DFT results

| formula | space group | method | bulk modulus [GPa] |
|---|---|---|---|
| Co3NiCu6 | C2 | SevenNet-0 (machine-learned potential) | 159 |
| GaIn3P2Sb2 | P3m1 | GGA-PBEsol | 54 |
| CaZrP2 | R3m | PET-OMAD-S (machine-learned potential) | 82 |
| Bi2Ca2KCs | P4mm | HSE06 | 17 |
| In12C2P3N | P1 | PET-MAD-S 1.6 (machine-learned potential) | 57 |
| CuLi5O4 | C2/m | GGA-PBEsol | 84 |
| Lu2C3N6 | R32 | PET-OMAD-S (machine-learned potential) | 83 |
| Cu2RuHf3 | P4/mmm | PET-OMAD-S (machine-learned potential) | 142 |